Simulation summary

rev-vdW-DF2 predicts that adsorbed cyclo-CH₂CH₂CH₂CH₂CHCH on the (101̄5) surface of ruthenium (remark: this method missed its lab check on binding energies) has a harmonic free energy of adsorption at 10 Pa (200 °C) of -0.67 eV, a harmonic free energy of adsorption at 10 Pa (300 °C) of -0.40 eV and a harmonic free energy of adsorption at 10 Pa (400 °C) of -0.15 eV.
optB88-vdW//rev-vdW-DF2 gives SiH₃Br adsorbed on the Si-terminated C54 TiSi₂(111) surface (remark: the same calculation in rev-vdW-DF2 missed its lab check on binding energies; a pose with a barely broken bond is lower; some starts fell apart, so it may be short-lived) a harmonic free energy of adsorption at 10 Pa (200 °C) of 0.72 eV, a harmonic free energy of adsorption at 10 Pa (300 °C) of 0.94 eV and a harmonic free energy of adsorption at 10 Pa (400 °C) of 1.15 eV.
optB88-vdW//rev-vdW-DF2 predicts that adsorbed CoO on Co(0001) (remark: the same calculation in rev-vdW-DF2 missed its lab check on binding energies) has a harmonic free energy of adsorption at 10 Pa (200 °C) of -3.20 eV, a harmonic free energy of adsorption at 10 Pa (300 °C) of -2.94 eV and a harmonic free energy of adsorption at 10 Pa (400 °C) of -2.68 eV.
RPBE//rev-vdW-DF2 predicts that Zn(C₂H₅)(acac)(ads) on Mo(110) (acac: acetylacetonate) (remark: the same calculation in rev-vdW-DF2 missed its lab check on binding energies; some starts fell apart, so it may be short-lived) has a harmonic free energy of adsorption at 10 Pa (200 °C) of 0.30 eV, a harmonic free energy of adsorption at 10 Pa (300 °C) of 0.62 eV and a harmonic free energy of adsorption at 10 Pa (400 °C) of 0.94 eV.
RPBE//rev-vdW-DF2 predicts that HF on the mixed aluminum/rhodium-terminated RhAl (110) surface (remark: the same calculation in rev-vdW-DF2 missed its lab check on binding energies) has a harmonic free energy of adsorption at 10 Pa (200 °C) of 0.81 eV, a harmonic free energy of adsorption at 10 Pa (300 °C) of 0.99 eV and a harmonic free energy of adsorption at 10 Pa (400 °C) of 1.17 eV.
rev-vdW-DF2 gives Rh(EtCp)(chd) adsorbed on Rh(211) (chd: 1,3-cyclohexadiene) (remark: this method missed its lab check on binding energies) a harmonic free energy of adsorption at 10 Pa (200 °C) of -2.29 eV, a harmonic free energy of adsorption at 10 Pa (300 °C) of -1.99 eV and a harmonic free energy of adsorption at 10 Pa (400 °C) of -1.69 eV.
rev-vdW-DF2 predicts that SiCl₂I₂ on the mixed nickel/silicon-terminated NiSi (111) surface (remark: this method missed its lab check on binding energies) has a harmonic free energy of adsorption at 10 Pa (200 °C) of 0.66 eV, a harmonic free energy of adsorption at 10 Pa (300 °C) of 0.93 eV and a harmonic free energy of adsorption at 10 Pa (400 °C) of 1.19 eV.
RPBE//rev-vdW-DF2 predicts that adsorbed WO₂Br on W(110) (remark: the same calculation in rev-vdW-DF2 missed its lab check on binding energies) has a harmonic free energy of adsorption at 10 Pa (200 °C) of -2.45 eV, a harmonic free energy of adsorption at 10 Pa (300 °C) of -2.15 eV and a harmonic free energy of adsorption at 10 Pa (400 °C) of -1.85 eV.
optB88-vdW//rev-vdW-DF2 predicts that TiI₄ adsorbed on the Si-terminated TiSi(210) surface (b < c < a) (remark: the same calculation in rev-vdW-DF2 missed its lab check on binding energies) has a harmonic free energy of adsorption at 10 Pa (200 °C) of -1.63 eV, a harmonic free energy of adsorption at 10 Pa (300 °C) of -1.36 eV and a harmonic free energy of adsorption at 10 Pa (400 °C) of -1.08 eV.
optB88-vdW//rev-vdW-DF2 predicts that SiBr₂ adspecies on the Si termination of tetragonal WSi₂(112) (remark: the same calculation in rev-vdW-DF2 missed its lab check on binding energies) has a harmonic free energy of adsorption at 10 Pa (200 °C) of -0.89 eV, a harmonic free energy of adsorption at 10 Pa (300 °C) of -0.63 eV and a harmonic free energy of adsorption at 10 Pa (400 °C) of -0.36 eV.
r2SCAN+rVV10//rev-vdW-DF2 predicts that CH₂NH on the mixed aluminum/cobalt-terminated CoAl (110) surface (remark: the same calculation in rev-vdW-DF2 missed its lab check on binding energies; the slab's lower magnetic state isn't used) has a harmonic free energy of adsorption at 10 Pa (200 °C) of -1.05 eV, a harmonic free energy of adsorption at 10 Pa (300 °C) of -0.77 eV and a harmonic free energy of adsorption at 10 Pa (400 °C) of -0.50 eV.
r2SCAN+rVV10//rev-vdW-DF2 predicts that Al(N(CH3)2)I2 adsorbed on Al-terminated γ-TiAl(110) (remark: the same calculation in rev-vdW-DF2 missed its lab check on binding energies; some starts fell apart, so it may be short-lived; the slab's lower magnetic state isn't used) has a harmonic free energy of adsorption at 10 Pa (200 °C) of -1.27 eV, a harmonic free energy of adsorption at 10 Pa (300 °C) of -0.97 eV and a harmonic free energy of adsorption at 10 Pa (400 °C) of -0.67 eV.
optB88-vdW//rev-vdW-DF2 predicts that adsorbed CH₃NH₂ on Si-terminated NbSi₂(101̄2) (remark: the same calculation in rev-vdW-DF2 missed its lab check on binding energies; the surface itself rearranges) has a harmonic free energy of adsorption at 10 Pa (200 °C) of 0.22 eV, a harmonic free energy of adsorption at 10 Pa (300 °C) of 0.47 eV and a harmonic free energy of adsorption at 10 Pa (400 °C) of 0.72 eV.
optB88-vdW//rev-vdW-DF2 predicts that adsorbed SiF₄ on Si-terminated TaSi₂(101̄2) (remark: the same calculation in rev-vdW-DF2 missed its lab check on binding energies) has a harmonic free energy of adsorption at 10 Pa (200 °C) of 0.77 eV, a harmonic free energy of adsorption at 10 Pa (300 °C) of 0.98 eV and a harmonic free energy of adsorption at 10 Pa (400 °C) of 1.18 eV.
rev-vdW-DF2 predicts that adsorbed N(CH₃)₃ on Al-terminated Al₃Ti(110) (remark: this method missed its lab check on binding energies) has a harmonic free energy of adsorption at 10 Pa (200 °C) of 0.24 eV, a harmonic free energy of adsorption at 10 Pa (300 °C) of 0.49 eV and a harmonic free energy of adsorption at 10 Pa (400 °C) of 0.73 eV.
r2SCAN+rVV10//rev-vdW-DF2 gives adsorbed SiH(CH₃)₃ on Ni(111) (remark: the same calculation in rev-vdW-DF2 missed its lab check on binding energies) a harmonic free energy of adsorption at 10 Pa (200 °C) of 0.59 eV, a harmonic free energy of adsorption at 10 Pa (300 °C) of 0.81 eV and a harmonic free energy of adsorption at 10 Pa (400 °C) of 1.02 eV.
optB88-vdW//rev-vdW-DF2 gives SiCl₂F₂ adsorption on Ni-terminated δ-Ni₂Si(100), axes ordered b < a < c (remark: the same calculation in rev-vdW-DF2 missed its lab check on binding energies) a harmonic free energy of adsorption at 10 Pa (200 °C) of 0.48 eV, a harmonic free energy of adsorption at 10 Pa (300 °C) of 0.73 eV and a harmonic free energy of adsorption at 10 Pa (400 °C) of 0.98 eV.
rev-vdW-DF2 predicts that Ir(acac)(CO)2 adsorbed on Si-terminated IrSi(011) (axes b < a < c) (acac: acetylacetonate) (remark: this method missed its lab check on binding energies) has a harmonic free energy of adsorption at 10 Pa (200 °C) of -1.29 eV, a harmonic free energy of adsorption at 10 Pa (300 °C) of -0.98 eV and a harmonic free energy of adsorption at 10 Pa (400 °C) of -0.68 eV.
optB88-vdW//rev-vdW-DF2 gives adsorbed SiH₃CH₂CHCH₂ on Si-terminated CoSi₂(111) (remark: the same calculation in rev-vdW-DF2 missed its lab check on binding energies) a harmonic free energy of adsorption at 10 Pa (200 °C) of 0.76 eV, a harmonic free energy of adsorption at 10 Pa (300 °C) of 1.04 eV and a harmonic free energy of adsorption at 10 Pa (400 °C) of 1.32 eV.
r2SCAN+rVV10//rev-vdW-DF2 gives HCN on the mixed silicon/titanium-terminated Ti₅Si₃ (0001) surface (remark: the same calculation in rev-vdW-DF2 missed its lab check on binding energies; run without spin, with rev-vdW-DF2's change with spin added; the program warned about an electronic state) a harmonic free energy of adsorption at 10 Pa (200 °C) of -3.14 eV, a harmonic free energy of adsorption at 10 Pa (300 °C) of -2.87 eV and a harmonic free energy of adsorption at 10 Pa (400 °C) of -2.61 eV.
optB88-vdW//rev-vdW-DF2 gives the Al[N(CH₃)₂]2Cl adsorbate on the Al-terminated Al₃Ta(110) slab (remark: the same calculation in rev-vdW-DF2 missed its lab check on binding energies) a harmonic free energy of adsorption at 10 Pa (200 °C) of -1.54 eV, a harmonic free energy of adsorption at 10 Pa (300 °C) of -1.22 eV and a harmonic free energy of adsorption at 10 Pa (400 °C) of -0.90 eV.
rev-vdW-DF2 predicts that cyclo[CH(SiH3)CHCHCHCH] adsorbed on Sc/Si-terminated ScSi(010) (axes c < a < b) (remark: this method missed its lab check on binding energies; the program warned about an electronic state) has a harmonic free energy of adsorption at 10 Pa (200 °C) of -0.84 eV, a harmonic free energy of adsorption at 10 Pa (300 °C) of -0.55 eV and a harmonic free energy of adsorption at 10 Pa (400 °C) of -0.27 eV.
rev-vdW-DF2 gives EtCpH adsorbed on Al-terminated RuAl(100) (EtCpH: 1-ethylcyclopentadiene) (remark: this method missed its lab check on binding energies) a harmonic free energy of adsorption at 10 Pa (200 °C) of -0.09 eV, a harmonic free energy of adsorption at 10 Pa (300 °C) of 0.21 eV and a harmonic free energy of adsorption at 10 Pa (400 °C) of 0.50 eV.
RPBE//rev-vdW-DF2 gives N₂ on the mixed cobalt/silicon-terminated CoSi (100) surface (remark: the same calculation in rev-vdW-DF2 missed its lab check on binding energies) a harmonic free energy of adsorption at 10 Pa (200 °C) of 0.52 eV, a harmonic free energy of adsorption at 10 Pa (300 °C) of 0.74 eV and a harmonic free energy of adsorption at 10 Pa (400 °C) of 0.96 eV.
RPBE//rev-vdW-DF2 gives adsorbed SiH₂I₂ on Cu(111) (remark: the same calculation in rev-vdW-DF2 missed its lab check on binding energies; an adsorbate has partly split; some starts fell apart, so it may be short-lived) a harmonic free energy of adsorption at 10 Pa (200 °C) of 0.55 eV, a harmonic free energy of adsorption at 10 Pa (300 °C) of 0.80 eV and a harmonic free energy of adsorption at 10 Pa (400 °C) of 1.04 eV.
optB88-vdW//rev-vdW-DF2 gives Al(N(CH₃)₂)2Cl/IrAl(110) (Al/Ir termination) (remark: the same calculation in rev-vdW-DF2 missed its lab check on binding energies) a harmonic free energy of adsorption at 10 Pa (200 °C) of -1.54 eV, a harmonic free energy of adsorption at 10 Pa (300 °C) of -1.22 eV and a harmonic free energy of adsorption at 10 Pa (400 °C) of -0.91 eV.
optB88-vdW//rev-vdW-DF2 gives adsorbed CH₃CH(CH₃)OH on Ir(111) (remark: the same calculation in rev-vdW-DF2 missed its lab check on binding energies) a harmonic free energy of adsorption at 10 Pa (200 °C) of 0.33 eV, a harmonic free energy of adsorption at 10 Pa (300 °C) of 0.58 eV and a harmonic free energy of adsorption at 10 Pa (400 °C) of 0.83 eV.
r2SCAN+rVV10//rev-vdW-DF2 predicts that Al(pentane-2,4-dionato)Cl₂ adsorbate on NiAl(110) with mixed Al/Ni termination (acac: acetylacetonate) (remark: the same calculation in rev-vdW-DF2 missed its lab check on binding energies) has a harmonic free energy of adsorption at 10 Pa (200 °C) of 0.23 eV, a harmonic free energy of adsorption at 10 Pa (300 °C) of 0.51 eV and a harmonic free energy of adsorption at 10 Pa (400 °C) of 0.79 eV.
rev-vdW-DF2 gives adsorbed atomic I on Si-terminated PtSi(011) (cell with b < a < c) (remark: this method missed its lab check on binding energies) a harmonic free energy of adsorption at 10 Pa (200 °C) of -1.73 eV, a harmonic free energy of adsorption at 10 Pa (300 °C) of -1.53 eV and a harmonic free energy of adsorption at 10 Pa (400 °C) of -1.33 eV.
optB88-vdW//rev-vdW-DF2 predicts that surface-bound CH₃CH₂CH₂CH₃ on (101̄1)-oriented hexagonal MoSi₂ with silicon termination (remark: the same calculation in rev-vdW-DF2 missed its lab check on binding energies) has a harmonic free energy of adsorption at 10 Pa (200 °C) of 0.59 eV, a harmonic free energy of adsorption at 10 Pa (300 °C) of 0.81 eV and a harmonic free energy of adsorption at 10 Pa (400 °C) of 1.02 eV.
r2SCAN+rVV10//rev-vdW-DF2 gives RuCl₃ adsorbed on CsCl-type RuSi(110) with Ru/Si termination (remark: the same calculation in rev-vdW-DF2 missed its lab check on binding energies) a harmonic free energy of adsorption at 10 Pa (200 °C) of -2.69 eV, a harmonic free energy of adsorption at 10 Pa (300 °C) of -2.38 eV and a harmonic free energy of adsorption at 10 Pa (400 °C) of -2.08 eV.
r2SCAN+rVV10//rev-vdW-DF2 predicts that adsorbed SiBr₄ on Si-terminated Mo₅Si₃(110) (remark: the same calculation in rev-vdW-DF2 missed its lab check on binding energies) has a harmonic free energy of adsorption at 10 Pa (200 °C) of 0.74 eV, a harmonic free energy of adsorption at 10 Pa (300 °C) of 0.99 eV and a harmonic free energy of adsorption at 10 Pa (400 °C) of 1.24 eV.